## IrF3 (iridium trifluoride) (R-3c, no. 167), lithium at an interstitial site (Li_i)
r²SCAN with HSE06 band edges results
remark: further charges may be stable
emission width at 300 K (hole capture at charge 0): 0.42 eV